Calculated properties

With RPBE//rev-vdW-DF2, we obtain for the elementary step CH$_2$C(O)CHCO* + * → CH$_2$C(CH)O* + CO* on Ru(0001) (remark: not checked against measurements) a surface reaction energy ΔE, each adsorbate in its own cell of -0.34 eV.

With LAK on r2SCAN geometries, we obtain for an O atom (bonded to 2 In and 1 Zn; 3.50 Å from the defect) at an O vacancy holding two H (charge +2; as one H on metal and a hydroxyl; the missing O was bonded to 1 In and 3 Zn; nearest metals Zn at 1.9 Å, In at 1.9 Å, Zn at 2.0 Å, Zn at 3.1 Å and Zn at 3.2 Å) in amorphous InGaZnO4 of low density (4.75 g/cm³) (remark: such values missed their lab check; a learned potential made the glass) a NQCC C_Q for ¹⁷O of -4.21 MHz.

Calculations on the adsorbed product of the step O-H* + Hf(NMe2)4 → O-Hf(NMe2)3* + HNMe2 on GaAs(110) with coadsorbed OH and H, one on each first-layer Ga and As atom, respectively (coverage 0.74 per nm²) with r2SCAN on r2SCAN+rVV10 geometries (remark: the surface is metastable, as it has a lower form; the product may have lower forms) yield a vacuum level with the adsorbate relative to that of the adsorbate-free surface of -0.26 eV.

With PBEsol, we obtain for zinc-blende-type GaN alloyed with In at a cation fraction of 41.7% (stress-free, one quasi-random Ga28In20N48 cell) (remark: not checked against measurements) an E − E$_{wz}$ of 5.3 meV per formula unit.